DFT results

DFT (r2SCAN) predicts that a (110)-oriented orthorhombic LaMnN₂ surface (Pmmn) (slab: large) has an adsorption energy of O by r2SCAN of -1.296 eV.

DFT (r2SCAN) predicts that NiGe2 (Cmce) (remark: +0.17 eV and +0.41 eV on other faces) has an adsorption energy of O by r2SCAN of 0.19 eV.

DFT (r2SCAN) predicts that a (101̄)-oriented monoclinic Nb₂S₃ surface (P2₁/m) has an adsorption energy of O by r2SCAN of 0.15 eV, an adsorption energy of OH by r2SCAN of -0.16 eV and an adsorption energy of O less that of OH by r2SCAN of 0.31 eV.

DFT (r2SCAN) gives orthorhombic LaCu₂Sb₂ (Cmcm) an adsorption energy of O by r2SCAN of -0.572 eV, an adsorption energy of OOH by r2SCAN of 2.23 eV and an adsorption energy of O less that of OOH by r2SCAN of -2.80 eV.

DFT (r2SCAN) gives a (0001)-oriented rhombohedral Pt₂Se₃ surface (R3̄m) an adsorption energy of O by r2SCAN of 2.519 eV, an adsorption energy of OOH by r2SCAN of 5.16 eV and an adsorption energy of O less that of OOH by r2SCAN of -2.64 eV.

DFT (r2SCAN) predicts that a (112)-oriented monoclinic Y₃Au₇Si₄ surface (C2/m) (slab: large) has an adsorption energy of O by r2SCAN of -1.29 eV.

DFT (r2SCAN) predicts that a (110)-oriented Heusler Rh₂NiSn surface has an adsorption energy of O by r2SCAN of 0.63 eV, an adsorption energy of C by r2SCAN of 1.90 eV and an adsorption energy of C less that of O by r2SCAN of 1.27 eV.

DFT (r2SCAN) predicts that a (011̄2)-oriented rhombohedral Al₂Ti₅N₃ surface (R3̄m) has an adsorption energy of O by r2SCAN of -2.863 eV.

DFT (r2SCAN) predicts that the (110) surface of CaCu3Ru4O12 (Im-3) (slab: large) has an adsorption energy of O by r2SCAN of 0.815 eV.

DFT (r2SCAN) predicts that a (211)-oriented CuAl2-type Fe₂B surface has an adsorption energy of O by r2SCAN of -0.739 eV.

DFT (r2SCAN) gives the (10-10) surface of C14 ZrFe2 (P63/mmc) an adsorption energy of O by r2SCAN of -3.112 eV.

DFT (r2SCAN) predicts that the (100) surface of CaAl4 (I4/mmm) (slab: large) has an adsorption energy of O by r2SCAN of -2.099 eV.

DFT (r2SCAN) gives the (112) surface of Mn3Fe (Immm) (slab: large) an adsorption energy of O by r2SCAN of -1.404 eV.

DFT (r2SCAN) predicts that a (110)-oriented cubic Ta₂NbOs surface (Fm3̄m) has an adsorption energy of O by r2SCAN of -2.646 eV.

DFT (r2SCAN) predicts that a (0001)-oriented hexagonal CoIr surface (P6̄m2) has an adsorption energy of O by r2SCAN of -0.79 eV, an adsorption energy of CO by r2SCAN of -1.91 eV and an adsorption energy of O less that of CO by r2SCAN of 1.114 eV.

DFT (r2SCAN) predicts that a (210)-oriented orthorhombic Co₂Ge surface (Pnma) has an adsorption energy of O by r2SCAN of 0.12 eV, an adsorption energy of N by r2SCAN of -0.09 eV and an adsorption energy of N less that of O by r2SCAN of -0.215 eV.

DFT (r2SCAN) gives a (111̄)-oriented monoclinic La₂Ir₂Be surface (C2/c) an adsorption energy of O by r2SCAN of -2.57 eV, an adsorption energy of C by r2SCAN of 2.07 eV and an adsorption energy of C less that of O by r2SCAN of 4.633 eV.

DFT (r2SCAN) predicts that a (107)-oriented orthorhombic La₃Pd₄Sb₄ surface (Immm) has an adsorption energy of O by r2SCAN of -1.942 eV.

DFT (r2SCAN) gives a (110)-oriented cubic Fe₅Al₃ surface (Im3̄m) an adsorption energy of O by r2SCAN of -1.275 eV.

DFT (r2SCAN) predicts that a (110)-oriented tetragonal FeAl surface (P4/mmm) (slab: large) has an adsorption energy of O by r2SCAN of -1.145 eV.

DFT (r2SCAN) gives a (010)-oriented orthorhombic Cu₂GeTe₂S surface (Imm2) an adsorption energy of O by r2SCAN of 1.352 eV, an adsorption energy of OOH by r2SCAN of 4.03 eV and an adsorption energy of O less that of OOH by r2SCAN of -2.68 eV.

DFT (r2SCAN) predicts that a (131)-oriented orthorhombic FeCoB surface (Fmmm) has an adsorption energy of O by r2SCAN of -0.975 eV.

DFT (r2SCAN) predicts that a (310)-oriented tetragonal Zr₄CN surface (I4₁md) has an adsorption energy of O by r2SCAN of -3.851 eV.

DFT (r2SCAN) predicts that orthorhombic ZrNb₂C₃ (Immm) (remark: +0.21 eV on another face) has an adsorption energy of O by r2SCAN of -0.051 eV.